Simulation summary

LAK on r2SCAN geometries run on low-density a-InGaZnO4 (ρ = 5.24 g/cm³), Ga atom (bonded to 4 O; 3.69 Å from the defect) at an O vacancy (charge 0; the missing O was bonded to 2 Ga and 1 Zn; nearest metals Ga at 1.5 Å, Ga at 1.6 Å, Zn at 1.9 Å, Zn at 3.1 Å and Ga at 3.7 Å) (remark: such values missed their lab check; a learned potential made the glass) finished: ⁷¹Ga quadrupole coupling C_Q (eQV_zz/h) = -12.4 MHz